Calculated properties

- bare (100) face of TiN, reaction [C4H3S]* + Mo(CO)6 → [C4H3S]Mo(CO)5* + CO at a full inhibitor layer of thiophene (bound by thiophene → C4H3S* + ½ H2; 3.9 per nm²), less one molecule per cell,, in-plane cell area 1.78 nm²: optB88-vdW//r2SCAN+rVV10 (remark: not checked against measurements; from a constrained structure, not a true saddle) transition-state energy (relative to the separated reactants) 0.72 eV, activation barrier (from the adsorbed state) 1.85 eV
- amorphous HfO2 with 6.7 OH per nm², reaction HfCl4 → HfCl3* + Cl* at a full inhibitor layer of benzoic acid (bound by PhCOOH + OH* → C7H5O2* + H2O; 5.0 per nm²), 1.19 nm² cell: r2SCAN+rVV10 (remark: not checked against measurements; one patch of a glass that a learned potential made) reaction energy (from the separated reactants to the adsorbed products) 1.84 eV
- bare (111) face of copper, reaction Ru(EtCp)2 → C14H17Ru* + H* (by C-H scission; Ru(EtCp)2 = bis(ethylcyclopentadienyl)ruthenium) at a full inhibitor layer of thiophene (bound by thiophene → C4H3S* + ½ H2; 4.7 per nm²), less one molecule per cell,, in-plane cell area 1.48 nm²: rev-vdW-DF2//r2SCAN+rVV10 (remark: not checked against measurements) transition-state energy (relative to the separated reactants) 1.16 eV, activation barrier (from the adsorbed state) 1.98 eV, shift of the transition-state energy by the inhibitor (inhibited less uninhibited surface, each at its best site) 0.82 eV, reaction energy (from the separated reactants to the adsorbed products) 0.44 eV
- bare (110) face of molybdenum, reaction Si(OH)(OtBu)3 → Si(OH)(OtBu)2* + OtBu* (Si(OH)(OtBu)3 = tris(tert-butoxy)(hydroxy)silane) at a full inhibitor layer of (dimethylamino)trimethylsilane (bound by SiMe3(NMe2) → SiC5H14N* + ½ H2; 2.0 per nm²), in-plane cell area 1.54 nm²: rev-vdW-DF2//r2SCAN+rVV10 (remark: not checked against measurements; a higher saddle may lie on the way; from a constrained structure, not a true saddle; the inhibitors move aside, over an unknown barrier) transition-state energy (relative to the separated reactants) 3.05 eV, activation barrier (from the adsorbed state) 3.70 eV, shift of the transition-state energy by the inhibitor (inhibited less uninhibited surface, each at its best site) 4.45 eV
- amorphous SiO2 with 4.1 OH per nm², dicarbonyl(cyclopentadienyl)cobalt adsorbed on a full inhibitor layer of bis(dimethylamino)dimethylsilane (bound by SiMe2(NMe2)2 + H* → SiC4H12N* + C2H7N; 2.1 per nm²), 1.45 nm² cell, gas at 10 Pa: transition-state theory on rev-vdW-DF2//r2SCAN+rVV10 (remark: not checked against measurements; one patch of a glass that a learned potential made; the slab has a lower form; with estimated vibrations) log10 of the equilibrium fractional coverage by the intact molecule, ignoring reactions (250 °C) -8.2
- bare (110) face of tungsten, reaction Mo(NMe2)4 → C8H23MoN4* + H* (by C-H scission; Mo(NMe2)4 = tetrakis(dimethylamido)molybdenum) at a full inhibitor layer of aniline (bound by aniline → C6H6N* + ½ H2; 2.7 per nm²), less one molecule per cell,, in-plane cell area 1.48 nm²: rev-vdW-DF2//r2SCAN+rVV10 (remark: not checked against measurements) reaction energy (from the separated reactants to the adsorbed products) -1.38 eV
- bare Co(0001), reaction C5H14NSi* + H2O → SiMe3(NMe2) + OH* at a full inhibitor layer of (dimethylamino)trimethylsilane (bound by SiMe3(NMe2) → SiC5H14N* + ½ H2; 2.0 per nm²), 1.47 nm² cell, gas at 10 Pa: transition-state theory on r2SCAN+rVV10 (remark: this method missed its lab check on layers' densities and losses) Arrhenius activation energy of the reaction from the adsorbed state (250 °C) 0.70 eV, log10 of the prefactor of the reaction from the adsorbed state in s⁻¹ (250 °C) 11.8, log10 of the rate constant of the reaction from the adsorbed state in s⁻¹ (250 °C) 5.1, log10 of the reverse rate constant in s⁻¹ (250 °C) 0.5, Arrhenius activation energy of desorption of the gaseous product (250 °C) 0.76 eV, log10 of the prefactor of desorption of the gaseous product in s⁻¹ (250 °C) 17.4
- bare (0001) face of ruthenium, reaction [C4H9S]* + Ta(NtBu)(NMe2)3 → NMe2* + [C4H9S]Ta(NtBu)(NMe2)2 (Ta(NtBu)(NMe2)3 = (tert-butylimido)tris(dimethylamido)tantalum) at a full inhibitor layer of butanethiol (bound by BuSH → C4H9S* + ½ H2; 5.7 per nm²), 1.57 nm² surface unit cell, gas-phase pressure of 10 Pa: transition-state theory on r2SCAN+rVV10 (remark: not checked against measurements; a surface atom is drawn up, over an unknown barrier; from a constrained structure, not a true saddle; the final products' energy is unknown; with estimated vibrations) log10 of the net rate per site in s⁻¹, ignoring competing reactions (150 °C) -103.5, log10 of the net rate per site in s⁻¹, ignoring competing reactions (250 °C) -85.0, log10 of the net rate per site in s⁻¹, ignoring competing reactions (350 °C) -72.4
- amorphous Si3N4 with 4.3 F and 4.3 NH per nm², reaction N-H* + Hf(OtBu)4 → N-Hf(OtBu)3* + tBuOH (Hf(OtBu)4 = tetrakis(tert-butoxo)hafnium), 1.16 nm² cell, gas at 10 Pa: transition-state theory on optB88-vdW//r2SCAN+rVV10 (remark: not checked against measurements; its edge-sharing tetrahedra may be unusually reactive; one patch of a glass that a learned potential made; the slab has a lower form) Arrhenius activation energy of desorption of the gaseous product (250 °C) 0.83 eV, log10 of the rate constant of desorption of the gaseous product in s⁻¹ (250 °C) 9.9
- amorphous-like RuO2 layer on Ru(0001) with 3.8 surface OH per nm² (modelling Ru's native oxide), reaction C3H9OSi* + H2 → C3H10OSi + H* at a full inhibitor layer of (dimethylamino)trimethylsilane (bound by SiMe3(NMe2) + H* → SiC3H9* + C2H7N; 2.5 per nm²), in-plane cell area 1.57 nm²: RPBE//r2SCAN+rVV10 (remark: r2SCAN+rVV10 missed its lab check on layers' densities and losses; an unconfirmed saddle; its electronic state is in doubt; one patch of a glass that a learned potential made; the saddle covers only part of the step; the top comes before the co-reactant splits) transition-state energy (relative to the separated reactants) 0.35 eV, largest barrier from a minimum on the path itself -0.18 eV
- amorphous MoO3 with 4.1 OH per nm² (a model of molybdenum's native oxide), H2 adsorbed on a full inhibitor layer of bis(dimethylamino)dimethylsilane (bound by SiMe2(NMe2)2 + H* → SiC4H12N* + C2H7N; 2.0 per nm²), 1.46 nm² cell: r2SCAN+rVV10 (remark: this method missed its lab check on layers' densities and losses; one patch of a glass that a learned potential made) molecular adsorption energy (negative if bound) -0.14 eV
- Al2O3 (amorphous, 7.2 surface F per nm²), HfCl4 adsorbed on a full inhibitor layer of (dimethylamino)trimethylsilane (bound by SiMe3(NMe2) → SiMe3(NMe2)*; 0.9 per nm²), 1.11 nm² surface unit cell, gas-phase pressure of 10 Pa: transition-state theory on rev-vdW-DF2//r2SCAN+rVV10 (remark: not checked against measurements; one patch of a glass that a learned potential made; the slab has a lower form; with estimated vibrations) log10 of the equilibrium fractional coverage by the intact molecule, ignoring reactions (250 °C) -3.1